Calculated properties

Formula  System  Method  Remark  Result
substitutional Ga on an Si site near the amorphous SiO₂/amorphous InGaZnO₄ interface  5.7 Å into the amorphous SiO2 from interface 1, at a site bonded to 4 O  HISS  one site in one model; the same calculation in HSE06 missed its lab check  (0/-1) charge transition level above the VBM of amorphous InGaZnO₄ 1.11 eV
near-interface C_O plus H in an a-Al₂O₃/a-InGaZnO₄ stack  1.2 Å into the amorphous InGaZnO4 from interface 1  TASK  one site in one model; the passivant doesn't stay bonded at the defect; includes a wider rearrangement of the stack; an unsure charge correction; its depth differs with its charge; the same calculation in HSE06 missed its lab check  (+7/+5) charge transition level above the VBM of amorphous InGaZnO₄ 1.07 eV
a Ga vacancy near the interface of amorphous HfO2 on amorphous InGaZnO4  1.0 Å into the amorphous InGaZnO4 from interface 1  DFT-r2SCAN  one site in one model; a metastable level in HSE06; the glass itself may hold the carrier; includes a wider rearrangement of the stack; an unsure charge correction; a broken-symmetry spin state; the same calculation in HSE06 missed its lab check  (+4/+3) charge transition level above the VBM of amorphous InGaZnO₄ 0.44 eV; (+2/+1) charge transition level above the VBM of amorphous InGaZnO₄ 1.13 eV